- Al(Me-amd)Cl adsorbed on Al-terminated θ-CuAl2(001), Me-amd: N,N'-dimethylacetamidinate: rev-vdW-DF2 shortest bond from adsorbate Al to surface Al 2.58 Å, shortest bond from adsorbate N to surface Al 1.97 Å, shortest bond from adsorbate C to surface Al 2.11 Å, Al-N bond length within the adsorbate 1.97 Å, longest C-N bond length within the adsorbate 1.54 Å, Al-C bond length within the adsorbate 2.54 Å